Calculations on fourfold F beside Sn in polar HfO2 at Δμ(O) = −2 eV with VASP (PBEsol, Makov-Payne) yield a first-electron trap depth of 1.28 eV, a first-electron relaxation energy of 1.11 eV and an optical ionization energy of the first trapped electron of 2.39 eV.